Simulation summary

We ran r2SCAN on Sc4N2Se3 (C2/m, No. 12) and found that its E_form is -1.99 eV atom⁻¹.

We ran r2SCAN on Pr2RuOsP2O2 (P-4m2, No. 115) and found that its E_form is -2.08 eV atom⁻¹.

When Tl2TcBrCl6 (P1, No. 1) is calculated with r2SCAN+rVV10, the E_form is -0.99 eV atom⁻¹.

When RaIn2I8 (C2/m) is calculated with r2SCAN+rVV10, the E_form is -0.96 eV atom⁻¹.

We ran r2SCAN on InGaHfF6 (C2, No. 5) and found that its E_form is -2.96 eV atom⁻¹.

When Fr2KAt3 (P-3m1, No. 164) is calculated with r2SCAN+rVV10, the E_form is -1.49 eV atom⁻¹.

We ran r2SCAN on PtAsSe (P213) and found that its E_form is -0.43 eV atom⁻¹.

We ran r2SCAN+rVV10 on CmHI2 (R3m, No. 160) and found that its E_form is -1.33 eV atom⁻¹.

When Pb2SnAt6 (C2/m, No. 12) is calculated with r2SCAN+rVV10, the E_form is -0.50 eV atom⁻¹.

When Sc3Ni7Ga2 (R-3m, No. 166) is calculated with r2SCAN, the E_form is -0.51 eV atom⁻¹.

When ordered Ba0.5Ca0.5AgBi (P-3m1, No. 164) is calculated with r2SCAN+rVV10, the E_form is -0.72 eV atom⁻¹.

When Ti6GeN (R-3m, No. 166) is calculated with r2SCAN, the E_form is -0.71 eV atom⁻¹.

When SrPtSn2 (P21/m, No. 11) is calculated with r2SCAN, the E_form is -0.81 eV atom⁻¹.

When C8H16 (P21/c, No. 14) is calculated with r2SCAN+rVV10, the E_form is -0.18 eV atom⁻¹.

We ran r2SCAN on Ca2Y2Rh3 (R-3m, No. 166) and found that its E_form is -0.60 eV atom⁻¹.

When Rb2NaMgCl5 (Cmc21, No. 36) is calculated with r2SCAN+rVV10, the E_form is -2.20 eV atom⁻¹.

We ran r2SCAN+rVV10 on Hf3TiS8 (R-3m) and found that its E_form is -1.71 eV atom⁻¹.

When ordered Rb0.5Na0.5SbO2 (C2, No. 5) is calculated with r2SCAN, the E_form is -1.60 eV atom⁻¹.

When Rb2LiRhBr6 (P-3m1) is calculated with r2SCAN+rVV10, the E_form is -1.40 eV atom⁻¹.

When MgZnAl (Pnma, No. 62) is calculated with r2SCAN, the E_form is -0.09 eV atom⁻¹.

We ran r2SCAN+U on CaMg14CoO16 (Pmmm, No. 47) and found that its E_form is -2.91 eV atom⁻¹.

When VW3P8 (Cm, No. 8) is calculated with r2SCAN, the E_form is -0.46 eV atom⁻¹.

When LaAu6In2 (Immm, No. 71) is calculated with r2SCAN, the E_form is -0.40 eV atom⁻¹.

We ran r2SCAN on Ca3Zn2Ge4 (C2/m, No. 12) and found that its E_form is -0.56 eV atom⁻¹.

When ZnTiMo(PO4)3 (R3c) is calculated with r2SCAN+U, the E_form is -2.48 eV atom⁻¹.

When La8CoRh2Pt (P2/m) is calculated with r2SCAN, the E_form is -0.49 eV atom⁻¹.

We ran r2SCAN on Rb2Nd(NO3)5·4H2O (Cc, No. 9) and found that its E_form is -1.06 eV atom⁻¹.

We ran r2SCAN on TaRh6Sn (P4/mmm, No. 123) and found that its E_form is -0.49 eV atom⁻¹.

When BiHgF5 (C2/c) is calculated with r2SCAN, the E_form is -2.11 eV atom⁻¹.

When Ti2TaSb (P4/mmm, No. 123) is calculated with r2SCAN, the E_form is -0.35 eV atom⁻¹.

We ran r2SCAN on Ca3Pu2ZrN6 (C2/m, No. 12) and found that its E_form is -1.56 eV atom⁻¹.

When Sc12Ni6Bi (Im-3) is calculated with r2SCAN, the E_form is -0.41 eV atom⁻¹.